{"compound": "single gas-phase pair of neutral Pd and I atoms", "system": "unrestricted formalism, lowest electronic state obtained", "method": "scalar-relativistic r²SCAN", "difference between the numbers of majority- and minority-spin electrons at 0.35 Å": 1, "difference between the numbers of majority- and minority-spin electrons at 0.4 Å": 3, "difference between the numbers of majority- and minority-spin electrons at 0.45 Å": 1, "difference between the numbers of majority- and minority-spin electrons at 0.5 Å": 1, "difference between the numbers of majority- and minority-spin electrons at 0.6 Å": 1, "difference between the numbers of majority- and minority-spin electrons at 0.7 Å": 1}
{"compound": "single gas-phase pair of neutral Na and S atoms", "system": "unrestricted formalism, lowest electronic state obtained", "method": "scalar-relativistic MP2", "remark": "unlike r2SCAN's", "difference between the numbers of majority- and minority-spin electrons at 0.15 Å": 1, "difference between the numbers of majority- and minority-spin electrons at 0.25 Å": 1}
{"compound": "single gas-phase pair of neutral Be and Hf atoms", "system": "unrestricted formalism, lowest electronic state obtained", "method": "scalar-relativistic r²SCAN", "difference between the numbers of majority- and minority-spin electrons at 1.6 Å": 0.00, "difference between the numbers of majority- and minority-spin electrons at 1.8 Å": 4}
{"compound": "single gas-phase pair of neutral Ag and Au atoms", "system": "unrestricted formalism, lowest electronic state obtained", "method": "scalar-relativistic r²SCAN", "difference between the numbers of majority- and minority-spin electrons at 1.8 Å": 0.00, "difference between the numbers of majority- and minority-spin electrons at 2 Å": 0.00, "difference between the numbers of majority- and minority-spin electrons at 2.2 Å": 0.00, "difference between the numbers of majority- and minority-spin electrons at 2.4 Å": 0.00}
{"compound": "single gas-phase pair of neutral B and F atoms", "system": "unrestricted formalism, lowest electronic state obtained", "method": "scalar-relativistic CCSD(T)", "remark": "unlike r2SCAN's", "difference between the numbers of majority- and minority-spin electrons at 0.25 Å": 0.00, "difference between the numbers of majority- and minority-spin electrons at 0.3 Å": 0.00}
{"compound": "an isolated pair of neutral As and In atoms", "system": "lowest electronic state found, spin-unrestricted", "method": "scalar-relativistic PBE0", "remark": "unlike r2SCAN's", "difference between the numbers of majority- and minority-spin electrons at 0.4 Å": 2, "difference between the numbers of majority- and minority-spin electrons at 2 Å": 0.00}
{"compound": "single gas-phase pair of neutral Ne and Zr atoms", "system": "unrestricted formalism, lowest electronic state obtained", "method": "scalar-relativistic Hartree-Fock", "remark": "unlike r2SCAN's", "difference between the numbers of majority- and minority-spin electrons at 1.3 Å": 2, "difference between the numbers of majority- and minority-spin electrons at 1.4 Å": 2, "difference between the numbers of majority- and minority-spin electrons at 1.5 Å": 2}
{"compound": "an isolated pair of neutral K and Mn atoms", "system": "lowest electronic state found, spin-unrestricted", "method": "scalar-relativistic MP2", "remark": "unlike r2SCAN's", "difference between the numbers of majority- and minority-spin electrons at 1.2 Å": 2, "difference between the numbers of majority- and minority-spin electrons at 1.3 Å": 2, "difference between the numbers of majority- and minority-spin electrons at 1.4 Å": 2, "difference between the numbers of majority- and minority-spin electrons at 1.6 Å": 2, "difference between the numbers of majority- and minority-spin electrons at 2.4 Å": 6, "difference between the numbers of majority- and minority-spin electrons at 2.6 Å": 6}